monoclinic La2LuAlO6 (Pm, #6) by DFT (r2SCAN) (remark: doubtful) -> harmonic mean of the directional hole effective masses 2.253 m₀